DFT results

MnSn$_{2}$SbTe$_{5}$ (space group Cmc2$_{1}$, No. 36); r2SCAN+rVV10; ΔE$_{hull}$ 77 meV per atom; energy of cohesion 3.07 eV per atom; theoretical density 6.25 g/cc; formation energy with SOC -0.209 eV per atom
Ce2Ir3Si5 (space group Ibam), 193Ir Mössbauer spectrum; DFT (r2SCAN); average isomer shift relative to Ir metal 0.54 mm/s
Sr5Si3H (space group I4/mcm); DFT (r2SCAN); ΔH$_{f}$ -0.52 eV per atom
NbSnBi (space group Fddd), 119Sn Mössbauer spectrum; DFT (r2SCAN); δ$_{IS}$ (Sn, rel. to CaSnO$_{3}$ or SnO$_{2}$) 2.10 mm/s; Sn quadrupole splitting 2.07 mm/s; Sn-site V$_{zz}$ -24.1 ×10²¹ V/m²; quadrupole asymmetry parameter for tin 0.47
NaBiWTeO8 (space group I-4); DFT (r2SCAN); effective mass of electrons 2.60 m_e
Mn$_{3}$Fe$_{2}$Cr(PO$_{4}$)$_{6}$ (space group P1, No. 1); r2SCAN+U; electron DOS effective mass 1.7 m_e; effective DOS N$_{c}$ (T = 300 K) 5.6e+19 cm^-3; ΔE to next CB (same spin) 0.26 eV; separation between E$_{c}$↑ and E$_{c}$↓ 1.51 eV; DOS effective mass m*$_{DOS}$ (holes) 16 m_e; effective density of states in the valence band at 300 K 1.7e+21 cm^-3
Na$_{2}$Sr$_{2}$TeO$_{6}$ (space group C2/m, No. 12); DFT (r2SCAN); shortest Te–O distance 1.95 Å; shortest Na–O distance 2.31 Å; shortest Sr–O distance 2.50 Å
Nb2CrRu (space group P4/mmm); DFT (r2SCAN); average Bader charge of Nb 0.77 e; average Bader charge of Cr -0.30 e; average Bader charge of Ru -1.23 e
Mg$_{2}$ScNb$_{3}$N$_{6}$ (space group C2/m, No. 12); DFT (r2SCAN); Sc 3d PDOS at E$_{F}$ (states/eV/Sc atom) 0.25; Nb 4d PDOS at E$_{F}$ (states/eV/Nb atom) 0.96; N 2p PDOS at E$_{F}$ (states/eV/N atom) 0.17
Y$_{3}$Mg$_{3}$CuAgGa (space group P-6, No. 174); DFT (r2SCAN); Y 4d PDOS at E$_{F}$ (states/eV/Y atom) 1.25; Cu 3d PDOS at E$_{F}$ (states/eV/Cu atom) 0.081; Ag 4d PDOS at E$_{F}$ (states/eV/Ag atom) 0.051; Ga 4s PDOS at E$_{F}$ (states/eV/Ga atom) 0.036; Ga 4p PDOS at E$_{F}$ (states/eV/Ga atom) 0.38
NiGeSe$_{3}$ (space group C2/m, No. 12); r2SCAN+rVV10; elastic constant C$_{44}$ 21.1 GPa; elastic constant C$_{55}$ 7.7 GPa; elastic constant C$_{66}$ 10.6 GPa; elastic constant C$_{15}$ 2.4 GPa; elastic constant C$_{25}$ -1.8 GPa; elastic constant C$_{35}$ -2.5 GPa
Sr$_{2}$Pt$_{4}$ZnSn$_{3}$ (space group P-4m2, No. 115); DFT (r2SCAN); electron occupation of the 5p subshell per tin atom 3.0; centre of gravity of the occupied Sn 5p states with respect to the Fermi energy -3.31 eV